(100)-oriented orthorhombic Hf0.5Zr0.5O2 on amorphous Al2O3, Al atom (bonded to 5 O at 1.82 to 2.02 Å; 2.9 Å from the defect's centre; 2.3 Å into the amorphous Al2O3 from the interface) at interstitial O (charge 0; 4.1 Å into the amorphous Al2O3 from the interface) in a stack
functional: PBEsol ΔSCF on HSE06 geometries
remark: atoms' shifts narrowly missed their lab check; one small model of the interface; the alloy is an ordered stand-in; a lower structure may be missing; the frozen core made Al's shifts 12% off in test molecules
Al 2p core-level shift with respect to the mean binding energy in the interior of a-Al2O3 without the defect: 0.45 eV
initial-state term of the Al 2p XPS chemical shift, measured from the mean peak position within the amorphous Al2O3 layer of the model without the defect: 0.58 eV
final-state shift ΔE_FS(Al 2p) vs. the mean line inside a-Al2O3 without the defect: -0.13 eV

β-Si3N4(0001) slab with 6.0 NH2 and 6.0 NH surface sites per nm², reaction N-SiH2(NHtBu)* + H → N-SiH2* + tBuNH2 (ligand's removal by a hydrogen atom; following N-H* + SiH2(NHtBu)2 → N-SiH2(NHtBu)* + tBuNH2; the grafted Si is bonded to one NH of the surface), 1.50 nm² cell
functional: HSE06-D3(BJ)//r2SCAN+rVV10 with a ωB97M-V cluster correction
remark: not checked against measurements; no other adsorption site was searched
adsorption energy E_ads of the reactant (negative = exothermic): 0.05 eV